| formula | space group | system | theory | remark | lowest Γ-point phonon frequency excluding acoustic modes (imaginary reported as negative) [1/cm] |
|---|---|---|---|---|---|
| tetragonal PtPd₂V | P4/mmm | -2.4% (100) biaxial strain, out-of-plane dimension fixed | SevenNet-l3i5 (machine-learned potential) | - | 59.61 |
| double perovskite WZnBa₂O₆ | - | under biaxial strain of +3.6% in the (110) plane | r²SCAN | doubtful: two programs disagree under PBEsol | 14.81 |